Calculated properties

HSE06 ΔSCF on r²SCAN+rVV10 geometries run on CH₃-capped (101) facet of SiO₂ in the α-cristobalite phase with 4.9 Si–CH₃ bonds per nm², C atom (in C5H8O2; bonded to 3 H and C; one of 2 alike) of reacted acetylacetone (enol) (turned into C6H11O2 (with CH3 from the slab, on Si)), coverage = 0.61/nm2 (remark: not checked against measurements; other products may be lower) finished: C 1s binding energy shift relative to C bonded to 3 H and C in gas-phase Hacac (1.49 Å from its heavy neighbor) = -1.74 eV